Simulation summary

According to PW6B95-D3(BJ)//ωB97X-D3(BJ), the gas-phase reaction HfCpCl3 + B(OH)(OSiH3)2 → Hf(OB(OSiH3)2)Cl3 + CpH (second reactant: a molecular model of boron's hydroxyl; surface modeled: silica) (remark: not checked against measurements; another of the model's groups binds in the highest saddle, which may lie too low; part of the path wasn't followed, so the barrier may be higher) has a ΔH‡(298 K) relative to separated reactants on the singlet surface of 73.3 kJ mol⁻¹. According to HSE06-D3(BJ)//r2SCAN+rVV10, the reaction 2 As (top layer) → As2(g) + a dimer vacancy (desorption of a group V dimer) at the two atoms of one dimer (bare As and bare As) on clean GaAs(001)-β2(2×4), strained by −3.0% in its plane (the dimer is a top one, 2.40 nm² cell) (remark: not checked against measurements; for the first to leave a perfect terrace) has a reaction energy including product desorption of 3.92 eV. At the rev-vdW-DF2 level, the reaction Si3H8* + I* → SiH3SiH2SiH2* + HI* on Si-terminated ZrSi2(021) (axes c < a < b) (remark: the barrier may be too low, as DFT didn't follow the whole path) shows a TS Si···H distance (bond cleavage) of 2.45 angstrom, a H–I distance in the transition state, forming bond of 1.79 angstrom, a magnitude of the imaginary frequency at the transition state in the rigid-slab approximation of 145 cm^-1, a net Bader charge of the adsorbate at the transition state of -0.39 e and a zero-point energy contribution to the forward activation barrier of -0.11 eV. At the HISS level, O interstitial near the amorphous HfO2/amorphous InGaZn4O7 interface (4.3 Å into the amorphous HfO2 from interface 1, bonded to 2 Hf + 1 O at charge +2, bonded to 3 Hf at charge -2) (remark: one site in one model; shallow levels aren't counted) shows a lowest-formation-energy charge state with the Fermi level at the valence band edge of amorphous InGaZn4O7 of 2 e and a stable charge state at the CBM of amorphous InGaZn4O7 of -2 e. According to HSE06-D3(BJ)//r2SCAN+rVV10, the reaction HfBr2* + 2 F* → HfF2Br2(g) at the added Hf atom (originally bonded to 6 F) on HfF4(100) with one added HfF4 unit (1.52 nm² cell) (remark: not checked against measurements) has a desorption energy of the volatile etch product of 1.68 eV. At the r2SCAN+rVV10 level, the reaction Si-O + HF → Si-F + H-O of one molecule with one Si-O bond in amorphous SiO2 with one OH group to six Si (modelled as Si36O75H6) (at one 1.62 Å bond picked as typical, with the attacked Si bonded to 4 O, and the leaving O to 2 Si at an angle of 131° to the bond) (remark: the glass is a bond-switching model) shows a ZPE(pre-reaction complex) − ZPE(free molecule) − ZPE(empty glass) of 0.09 eV. At the ωB97M-V/SMD//B3LYP-D4 level, the intermediate in the aqueous cleavage of the Si-O bond of Si(NH2)2(OH)-OSiH3 (a cluster model of silicon oxynitride) by F⁻ (3 further explicit waters, etchant at 1 mol/L, associative path; at this point: adduct) shows a Wiberg bond index of the Si–O bond to the leaving group of 0.50, a q_IAO(central Si) of 1.83 e, an IAO atomic charge on the departing O atom of -1.03 e and a WBI(Si–F, new bond) of 0.45. According to HISS, F on O's site in amorphous In-Ga-Zn oxide (In:Ga:Zn = 10:1:1) (Fermi level at the conduction band minimum, against ½F2 and ½O2) (remark: a learned potential made the glass; not checked against measurements; some sites trap no further electrons) has a std. dev. of formation energy over sites, q = +1 of 0.30 eV. According to HSE, cubic In3S4 (Fd-3m, cubic) (r2SCAN structure) has a G/A (ballistic) across (001) of 0.292 ×10¹⁵ S/m², a G/A (ballistic) across (110) of 0.316 ×10¹⁵ S/m² and a G/A (ballistic) across (111) of 0.326 ×10¹⁵ S/m². At the DD-r2SCAN level, a Cu-for-Ga substitution in wurtzite GaN (net spin 1 μB at charge -1 and 0 μB at charge -2) (remark: such values missed their lab check) shows a vertical photoionisation energy for electron release from charge state -2 of 0.97 eV and a classical (Franck-Condon) emission energy for radiative hole capture at charge -2 of 2.72 eV. At the LAK on r2SCAN geometries level, an O atom (neighbours Ga at 1.83 Å (which has 4 O), Zn at 1.90 Å (4 O), Zn at 1.92 Å (5 O); 2.51 Å from the defect) at interstitial H (charge 0; as H on metal; nearest metals Zn at 1.8 Å, Zn at 1.8 Å, Zn at 2.5 Å, Zn at 2.6 Å and Ga at 2.8 Å) in amorphous InGaZnO4 of low density (5.53 g/cm³) (remark: a learned potential made the glass; the structure isn't a minimum in HSE06; this form is never the stable one in HSE06) shows a contact hyperfine parameter for O-17 of -17.5 MHz, a smallest-magnitude principal value of the ¹⁷O hyperfine tensor of -5.4 MHz, a principal ¹⁷O hyperfine coupling constant of intermediate magnitude of -5.6 MHz and a ¹⁷O hyperfine principal value (largest in magnitude) of -41.7 MHz. According to optB88-vdW//rev-vdW-DF2, the fragmentation of surface-bound Al(iPr-amd)(CH3) into Al(CH3) and iPr-amd adsorbates on the (110) face of CoAl (Al/Co-terminated) (iPr-amd: N,N'-diisopropylacetamidinate) (remark: the same calculation in rev-vdW-DF2 missed its lab check) has an Ea from the adsorbed reactant of 0.62 eV. According to RPBE ΔSCF on r2SCAN+rVV10 geometries, a C atom (bonded to 3 H and Al, and to Ir of the surface) of intact adsorbed AlMe2Cl on bare Ir(111) (coverage 0.98 per nm²) (remark: its lab check passed, but had no case like this; partly dissociated, with a bond stretched by over 18%) has a C 1s core-level binding energy (CLBE, Fermi-level reference, aligned to one measured peak) of 283.64 eV. According to transition-state theory on r2SCAN+rVV10, a stepped Cu(100) surface with a single Ir adatom at a close-packed step (remark: this method missed its lab check on barriers; the adatom is metastable, as it's lower once it enters or rearranges the surface) has a hop frequency per pathway on the terrace at 25 °C of 1.3e-07 s⁻¹, a hop frequency per pathway on the terrace at 100 °C of 0.0010 s⁻¹, a hop frequency per pathway on the terrace at 250 °C of 27 s⁻¹ and a hop frequency per pathway on the terrace at 400 °C of 7900 s⁻¹. At the r2SCAN+rVV10 level, the reaction O-H* + HfCp2Me2 → O-Hf(C5H5)2Me* + CH4 (HfCp2Me2 = bis(cyclopentadienyl)dimethylhafnium) on hydroxylated m-ZrO2(-111) surface (4.5 bridging OH/nm²) (1.33 nm² cell) shows a r(Hf–O) for the bond formed, product structure of 1.93 angstrom. At the r2SCAN+rVV10 level, the reaction Si-O + H2O → Si-OH + H-O of one molecule with one Si-O bond in Si44O66 model of amorphous SiOₓ with x = 1.5 (at one 1.63 Å bond picked for a low product, with the attacked Si bonded to 4 O, and the leaving O to 2 Si at an angle of 153° to the bond, with the molecule beside it, before it reacts) (remark: the glass is a bond-switching model) shows a distance between the attacked Si and the leaving O of 1.62 angstrom, a distance between the attacked Si and the O of the molecule of 3.35 angstrom, a distance between the O of the molecule and the transferred H of 0.97 angstrom and an internuclear distance r from the migrating H to the leaving-group O of 2.70 angstrom.